Simulation summary

Within binary-encounter-Bethe (BEB) theory on Hartree-Fock orbitals with an ωB97M-V threshold, gaseous Hdmpd (name: 2,4-dimethyl-1,3-pentadiene) (remark: not checked against measurements) is found to have an electron energy at the peak of the ionization cross section of 74 eV.
Within binary-encounter-Bethe (BEB) theory on Hartree-Fock orbitals with an ωB97M-V threshold, gaseous TMCTS (name: 2,4,6,8-tetramethylcyclotetrasiloxane) (remark: not checked against measurements) is found to have an electron energy at the peak of the ionization cross section of 80 eV.
gaseous CH2(SiCl3)2 (name: bis(trichlorosilyl)methane) was studied in binary-encounter-Bethe (BEB) theory on Hartree-Fock orbitals with an ωB97M-V threshold (remark: not checked against measurements), where its electron energy at the peak of the ionization cross section equals 72 eV.
gaseous CH2SH (name: sulfanylmethyl radical) was studied in binary-encounter-Bethe (BEB) theory on Hartree-Fock orbitals with an ωB97M-V threshold (remark: not checked against measurements), where its electron energy at the peak of the ionization cross section equals 66 eV.
gaseous FCO (name: fluoroformyl radical) was studied in binary-encounter-Bethe (BEB) theory on Hartree-Fock orbitals with an ωB97M-V threshold (remark: not checked against measurements), where its electron energy at the peak of the ionization cross section equals 111 eV.
gaseous 1,4-C6H4(NH2)2 (name: 1,4-diaminobenzene) was studied in binary-encounter-Bethe (BEB) theory on Hartree-Fock orbitals with an ωB97M-V threshold (remark: not checked against measurements), where its electron energy at the peak of the ionization cross section equals 76 eV.
Within binary-encounter-Bethe (BEB) theory on Hartree-Fock orbitals with an ωB97M-V threshold, gaseous Et2S (name: diethyl sulfide) (remark: not checked against measurements) is found to have an electron energy at the peak of the ionization cross section of 70 eV.
gaseous CF3OCF=CF2 (name: perfluoro(methyl vinyl ether)) was studied in binary-encounter-Bethe (BEB) theory on Hartree-Fock orbitals with an ωB97M-V threshold (remark: not checked against measurements), where its electron energy at the peak of the ionization cross section equals 122 eV.
Within binary-encounter-Bethe (BEB) theory on Hartree-Fock orbitals with an ωB97M-V threshold, gaseous SnOCl (name: chlorooxotin) (remark: not checked against measurements) is found to have an electron energy at the peak of the ionization cross section of 70 eV.
gaseous SiH2 (name: silylene) was studied in binary-encounter-Bethe (BEB) theory on Hartree-Fock orbitals with an ωB97M-V threshold (remark: not checked against measurements), where its electron energy at the peak of the ionization cross section equals 52 eV.
gaseous SF (name: sulfur monofluoride) was studied in binary-encounter-Bethe (BEB) theory on Hartree-Fock orbitals with an ωB97M-V threshold (remark: not checked against measurements), where its electron energy at the peak of the ionization cross section equals 83 eV.
gaseous SF5 (name: sulfur pentafluoride) was studied in binary-encounter-Bethe (BEB) theory on Hartree-Fock orbitals with an ωB97M-V threshold (remark: not checked against measurements), where its electron energy at the peak of the ionization cross section equals 127 eV.
gaseous CH2=CF (name: 1-fluorovinyl radical) was studied in binary-encounter-Bethe (BEB) theory on Hartree-Fock orbitals with an ωB97M-V threshold (remark: not checked against measurements; its ionization threshold is unsure), where its electron energy at the peak of the ionization cross section equals 90 eV.
gaseous SiHF2Cl (name: chlorodifluorosilane) was studied in binary-encounter-Bethe (BEB) theory on Hartree-Fock orbitals with an ωB97M-V threshold (remark: not checked against measurements), where its electron energy at the peak of the ionization cross section equals 90 eV.
Within binary-encounter-Bethe (BEB) theory on Hartree-Fock orbitals with an ωB97M-V threshold, gaseous AcOEt (name: ethyl acetate) (remark: not checked against measurements) is found to have an electron energy at the peak of the ionization cross section of 86 eV.
gaseous SF4 (name: sulfur tetrafluoride) was studied in binary-encounter-Bethe (BEB) theory on Hartree-Fock orbitals with an ωB97M-V threshold (remark: not checked against measurements), where its electron energy at the peak of the ionization cross section equals 122 eV.
gaseous GeHF (name: fluorogermylene) was studied in binary-encounter-Bethe (BEB) theory on Hartree-Fock orbitals with an ωB97M-V threshold (remark: not checked against measurements), where its electron energy at the peak of the ionization cross section equals 74 eV.
Within binary-encounter-Bethe (BEB) theory on Hartree-Fock orbitals with an ωB97M-V threshold, gaseous C2H5Cl (name: chloroethane) (remark: not checked against measurements) is found to have an electron energy at the peak of the ionization cross section of 72 eV.
gaseous HCOF (name: formyl fluoride) was studied in binary-encounter-Bethe (BEB) theory on Hartree-Fock orbitals with an ωB97M-V threshold (remark: not checked against measurements), where its electron energy at the peak of the ionization cross section equals 108 eV.
Within binary-encounter-Bethe (BEB) theory on Hartree-Fock orbitals with an ωB97M-V threshold, gaseous NEt (name: ethylnitrene) (remark: not checked against measurements) is found to have an electron energy at the peak of the ionization cross section of 80 eV.
gaseous C2F5CN (name: pentafluoropropionitrile) was studied in binary-encounter-Bethe (BEB) theory on Hartree-Fock orbitals with an ωB97M-V threshold (remark: not checked against measurements; its ionization threshold is unsure), where its electron energy at the peak of the ionization cross section equals 118 eV.
gaseous c-C4H6F2 (name: 1,1-difluorocyclobutane) was studied in binary-encounter-Bethe (BEB) theory on Hartree-Fock orbitals with an ωB97M-V threshold (remark: not checked against measurements), where its electron energy at the peak of the ionization cross section equals 92 eV.